Calculated properties

When ZrHf2ScC4 (space group R-3m) is calculated with r²SCAN, the magnetic moment is 0.00 μB/atom.
When Nb2Ta4Ba5CsO18 (space group P4/mmm) is calculated with r²SCAN, the width of the clear window above the lowest plasmon is 2.82 eV, the width of the hyperbolic range of photon energy is 0.00 eV, the chroma C* is 73, the lightness L* is 41, the redness a* is 68 and the yellowness b* is 26.
We ran r²SCAN on Mo2WSnO8 (space group Cm) and found that its formation energy is -2.04 eV/atom.
When C1b AgMgAs is calculated with r2SCAN, with independent particles, the film's extinction coefficient k at 365 nm is 1.42 and the film's refractive index n at 365 nm is 3.97.
When ZnGeTe2 (space group I-42d) is calculated with r2SCANh, the electronic permittivity is 10.22, the lowest optical vibration at Γ is 18 cm⁻¹ and the highest vibration at Γ, with the longitudinal shift is 184 cm⁻¹.
When cubic Laves phase Fe2Pr is calculated with phonons alone in PBEsol, with the spins held in order, at 300 K (remark: relaxed again to a volume 8% smaller than its try's), the phonon-limited mean free path of electrons at 300 K is 4.5 nm and the phonon-limited resistivity at 300 K is 39.52 μΩ cm.
We ran Boltzmann equation in PET-MAD, on a structure that the potential relaxed and DFT didn't on LiCu2VSe4 (space group P-42m) (temperature: 300) and found that its share of the lattice thermal conductivity that is tunnelling between modes at 300 K by the Boltzmann equation in a learned potential is 1.02 %, its share of the heat-carrying phonons' scattering that is by four-phonon collisions at 300 K by the Boltzmann equation in a learned potential is 16.2 %, its free path beyond which half of the heat is carried at 300 K by the Boltzmann equation in a learned potential is 75.1 nm, its lattice thermal conductivity along a at 300 K by the Boltzmann equation in a learned potential is 7.25 W/(m K), its lattice thermal conductivity along b at 300 K by the Boltzmann equation in a learned potential is 7.25 W/(m K) and its lattice thermal conductivity along c at 300 K by the Boltzmann equation in a learned potential is 2.33 W/(m K).
When the (0001) surface plane of ThNa2As2 (space group P-3m1) is calculated with r2SCAN+rVV10, the surface energy is 0.31 J/m2.
When AgCuO2 (space group I41/a) is calculated with r2SCAN+U, the shear modulus is 31 GPa and the Young's modulus is 84 GPa.
We ran r2SCAN+U on PtFe2CuO4 (space group R-3m) and found that its shear modulus is 62 GPa and its Young's modulus is 168 GPa.
When ordered Ga2Te1.75Se1.25 (space group P1) is calculated with r2SCAN+rVV10, the calculated band gap is 1.09 eV.
When Ge2SeS (space group Pmn21) is calculated with r2SCAN+rVV10, the shear modulus is 22 GPa and the Young's modulus is 53 GPa.
We ran Boltzmann equation in r2SCAN on SnPd3O8 (space group P21/c) and found that its ratio of the best direction's lattice thermal conductivity to the worst's at 300 K by the Boltzmann equation in r2SCAN is 1.32, its lattice thermal conductivity in its worst direction at 300 K by the Boltzmann equation in r2SCAN is 26.76 W/(m K), its mean width of the phonons, as a share of their frequency, at 300 K by the Boltzmann equation in r2SCAN is 0.48 % and its mean lattice thermal conductivity at 300 K by the Boltzmann equation in r2SCAN is 30.03 W/(m K).
We ran B3LYP, of the electrons alone, at long wavelengths on germanium dioxide (space group Pn-3m) and found that its birefringence is 0.000 and its refractive index is 1.907. Experiment gives GeO2 (hexagonal, P3121) a size of the birefringence of 0.04. Experiment gives GeO2 (phase not stated) a refractive index of 1.708 (at 589 nm, cation coordination 4, mean if anisotropic).
When PbMnSBr2 (space group Cmcm) (wavelength: 193) is calculated with HSE06 with independent particles, the absorption coefficient at 193 nm on HSE06's bands is 127.40 per μm, the electronic permittivity by independent particles on HSE06's bands is 5.43 and the Abbe number on HSE06's bands is 15.5.
We ran r²SCAN on the (110) surface plane of GaLu3N (space group Pm-3m) and found that its work function is 2.94 eV.
When copper(I) sulfate (space group Fddd) (temperature: 600, bands: hse06, carriers: holes, doping: 19) is calculated with strained cells' stresses (r2SCAN+U), the longitudinal modulus, as AMSET was given it is 92 GPa.
When Zr2O (space group Pnnm) is calculated with r²SCAN, the bulk modulus is 165 GPa.
We ran r²SCAN on Mn4KO8 (space group Cm) and found that its density is 4.64 g/cm³, its energy above competing phases is -5 meV/atom and its cohesive energy is 4.90 eV/atom.
We ran r²SCAN on nickel digermanide (space group Pnnm) and found that its density is 7.37 g/cm³, its cohesive energy is 4.20 eV/atom and its states at Fermi level is 0.346 per eV per atom.
We ran HSE06 on ScAlCO (space group R-3m) and found that its calculated band gap is 1.19 eV.
When Bi3Sr6O (space group Cmc21) is calculated with r2SCAN+rVV10, the density is 4.96 g/cm³, the energy above competing phases is 147 meV/atom, the cohesive energy is 3.58 eV/atom and the states at Fermi level is 0.40 per eV per atom.
When TeSe2 (space group P2/c) (temperature: 300, bands: hse06, carriers: holes, doping: 19) is calculated with AMSET without the carriers' screening of phonons (r2SCAN's bands fitted to HSE06's, with spin-orbit coupling), the mobility of holes at 300 K by AMSET is 64 cm²/(V s), the mobility of holes at 300 K by AMSET along the second-best axis is 56 cm²/(V s), the share of polar phonons in the pure crystal's scattering of holes at 300 K is 89 %, the rate at which polar phonons scatter holes in the pure crystal at 300 K is 38.6 per ps, the mobility with 10¹⁹ holes per cm³ at 300 K by AMSET is 40 cm²/(V s) and the conductivity with 10¹⁹ holes per cm³ at 300 K by AMSET is 64 S/cm.
We ran Boltzmann equation in r2SCAN on W2TaLiON4 (space group P-6c2) (temperature: 300) and found that its mean width of the phonons, as a share of their frequency, in r2SCAN at 300 K is 1.6 %.
We ran Meep, on r2SCAN with the gap of HSE06 on WHf3N6 (space group Ia-3) and found that its wire grid's extinction ratio at 193 nm is 34.0 dB and its wire grid's transmittance at 193 nm is 26 %.
When Co3Mn2VGe2P (space group Amm2) is calculated with PBEsol, the phonon-limited resistivity at 300 K along the best direction is 90.19 μΩ cm, the mean spin polarisation of a current that phonons alone scatter is 56 %, the size of the mean spin polarisation of a current that phonons alone scatter is 56 % and the largest spin polarisation along any direction of a current that phonons alone scatter is 80 %.
We ran r2SCAN+rVV10 on SnSb2Te4 (space group P63mc) and found that its magnetic moment is 0.00 μB/atom.
When iron germanium sulfide (space group I-4) is calculated with HSE06, the calculated band gap is 2.21 eV. In experiments on Fe2GeS4 (Pnma), the band gap is 1.36 eV (direct).
When the (0001) surface plane of Al4Zr2C5 (space group R-3m) is calculated with r2SCAN+rVV10, the work function is 4.29 eV.
When monoclinic barium iridate (space group C2/m) is calculated with r²SCAN, the mean ε2 of the transitions between bands from 800 to 2500 nm is 10.7, the mean absorption of a small sphere in water from 700 to 1350 nm is 7.3 μm² per μm³ and the mean absorption of a small sphere in water from 400 to 700 nm is 8.0 μm² per μm³.
We ran r²SCAN on ordered LiIn0.5Al0.5 (space group F-43m) and found that its density is 3.65 g/cm³, its energy above competing phases is 12 meV/atom, its cohesive energy is 2.56 eV/atom and its states at Fermi level is 0.13 per eV per atom.
When TiIr2Zn (space group Fm-3m) is calculated with r²SCAN, the bulk modulus is 250 GPa.